[r²SCAN+rVV10] Bi4In3Mg2 in C2/m, #12: mean Bader charge (Mg) = 1.42 e, mean Bader charge (In) = 0.20 e, mean Bader charge (Bi) = -0.86 e
[r²SCAN+rVV10] BiGa2I6K in R3, #146: mean Bader charge (K) = 0.84 e, mean Bader charge (Bi) = 1.20 e, mean Bader charge (Ga) = 0.55 e, mean Bader charge (I) = -0.52 e
[DFT (r2SCAN)] Co2GeAs in P21/c: mean Bader charge (Co) = 0.01 e, mean Bader charge (Ge) = 0.16 e, mean Bader charge (As) = -0.19 e
[DFT (r2SCAN)] Gd3Li4Pb4 in Immm, #71: mean Bader charge (Li) = 0.84 e, mean Bader charge (Gd) = 1.42 e, mean Bader charge (Pb) = -1.90 e
[DFT (r2SCAN)] Ni6Pd5Pt in Immm, #71: mean Bader charge (Ni) = 0.30 e, mean Bader charge (Pd) = -0.25 e, mean Bader charge (Pt) = -0.54 e
[DFT (r2SCAN)] Sc3RhAu2 in P4/mmm: mean Bader charge (Sc) = 1.63 e, mean Bader charge (Rh) = -1.70 e, mean Bader charge (Au) = -1.60 e
[DFT (r2SCAN)] CLaN2O2U in Cm, #8: mean Bader charge (La) = 2.11 e, mean Bader charge (U) = 2.20 e, mean Bader charge (C) = 1.70 e, mean Bader charge (O) = -1.37 e, mean Bader charge (N) = -1.63 e
[DFT (r2SCAN)] Ga5Pt3Y2 in Cmc2_1, #36: mean Bader charge (Y) = 1.74 e, mean Bader charge (Pt) = -1.61 e, mean Bader charge (Ga) = 0.27 e